At the r2SCAN meta-GGA level, Sr replacing Ca (SrCa) (8-fold site) in monoclinic Ca3Ir2Si4 (space group C2/m) (substitution level 1/9) shows a substitution energy of 0.0 eV.
According to r2SCAN meta-GGA, W replacing Zn (WZn) in zinc telluride (substitution level 1/16) has a substitution energy of 4.8 eV.
At the r2SCAN meta-GGA level, Ni substituting for Au (14-fold site) in Au8Cu4Bi (space group C2/m) (1 in 16) shows a substitution energy of 0.5 eV.
At the vdW-DF3-opt2 level, Au replacing Ag (AuAg) (10-fold site) in monoclinic Ag3Te2 (space group P2) (substitution level 1/18) (remark: doubtful: it includes the strain energy of another functional's geometry) shows a substitution energy of 0.1 eV.
At the DFT (PBEsol) level, Cl substituting for S (next to 2 S) in NaTlS3 (space group Cm) (1 in 18) shows a substitution energy of -0.7 eV.
According to r2SCAN meta-GGA, S replacing Br (SBr) (2-fold site) in monoclinic Ag2PbBr4 (space group C2/m) (substitution level 1/16) has a substitution energy of 1.7 eV.
According to r²SCAN-L, Au replacing Ag (AuAg) (next to 3 In and 6 Sr) in trigonal SrAgIn (space group P31m) (substitution level 1/9) (remark: doubtful: it includes the strain energy of another functional's geometry) has a substitution energy of -0.9 eV.
According to r²SCAN+D3(BJ), Ir substituting for Zn in ZnMoO4 (space group P2/c) (1 in 4) has a substitution energy of 3.4 eV.
At the DFT (PBEsol) level, B replacing Si (BSi) in orthorhombic Cu2ZnSiS2Se2 (space group Fmm2) (substitution level 1/4) shows a substitution energy of 1.0 eV.
According to r2SCAN meta-GGA, Cu replacing Al (CuAl) in hexagonal aluminum diboride (space group P6/mmm) (substitution level 1/18) (remark: doubtful) has a substitution energy of 0.6 eV.
According to HSE06 hybrid DFT, As replacing Te (AsTe) (site 3 of 5) in monoclinic Ge7S2Te5 (space group Cm) (substitution level 1/15) has a substitution energy of 0.6 eV.
According to HSE06 hybrid DFT, vanadium replacing Ti in monoclinic Sc3Ti2TaN6 (space group C2/m) (substitution level 1/6) (remark: doubtful: it includes the strain energy of another functional's geometry) has a substitution energy of 0.8 eV.
At the r²SCAN+rVV10+SOC level, Ge replacing In (GeIn) (site 2 of 2) in triclinic In4Ga2P3Sb3 (space group P1) (substitution level 1/8) (remark: doubtful: it includes the strain energy of another functional's geometry) shows a substitution energy of 1.2 eV.
At the DFT-LDA level, C replacing S (CS) in zinc-blende cadmium sulfide (space group F-43m) (substitution level 1/16) (remark: doubtful: it includes the strain energy of another functional's geometry) shows a substitution energy of 6.7 eV.
According to PET-OMat-S (machine-learned potential), Li replacing In (LiIn) in thortveitite-type indium disilicate (substitution level 1/6) has a substitution energy of 3.3 eV.
According to r²SCAN+rVV10, Sb replacing S (SbS) in monoclinic potassium dithiomolybdate (space group C2/c) (substitution level 1/8) has a substitution energy of 3.3 eV.